Compound & Symmetry & Case & Theory & Remark & Result \\
\hline
Ni (nickel) & Fm-3m, no. 225 & interstitial I atom ($\mathrm{I_{i}}$), ferromagnetic, I takes a site of Ni and pushes that atom out, under 1 bar of I2, if no compound forms & RPBE & not checked against measurements; the lowest interstitial has a host atom off its site, which may take a high barrier to reach; in the undisturbed crystal it would dissolve less, bind to vacancies more strongly and perhaps move faster; the small cell strains the interstitial, raising its energy & log₁₀ solubility of I (I/host atomic ratio) at 100 °C -95.4; log₁₀ solubility of I (I/host atomic ratio) at 400 °C -54.3; log₁₀ solubility of I (I/host atomic ratio) at 800 °C -35.1 \\
amorphous In-Ga-Zn oxide (In:Ga:Zn = 1:3:2) & - & O atom (of a hydroxyl; neighbours Zn at 1.91 Å (which has 4 O), Zn at 2.01 Å (4 O), Zn at 2.09 Å (5 O); H at 0.993 Å; 0.99 Å from the defect) at interstitial H (charge +1; as a hydroxyl; nearest metals Ga at 2.3 Å, Zn at 2.4 Å, Zn at 2.4 Å, Ga at 2.7 Å and Zn at 2.7 Å) & LAK ΔSCF on r2SCAN geometries & a learned potential made the glass; without the cell's charged background, about 0.2 eV higher per unit of positive charge & oxygen 1s core-level binding energy minus its mean value in the film without defects 0.65 eV \\